According to HSE06 hybrid DFT, monoclinic In₃GaP₃Sb (Cm, monoclinic) has a lowest q = 0 optical phonon frequency ν_opt (minus sign if imaginary) of 36.91 1/cm.
At the r2SCAN meta-GGA level, tetragonal Mg₂Pt₂La (P4/mmm, tetragonal) shows a lowest q = 0 optical phonon frequency ν_opt (minus sign if imaginary) of 63.39 1/cm, an ab-plane electron-phonon resistivity at room temperature of 15.28 micro-ohm cm, a c-axis resistivity due to electron-phonon scattering at room temperature of 24.94 micro-ohm cm, a total EPC strength λ of 0.353 and an electron MFP at room temperature of 8.839 nm.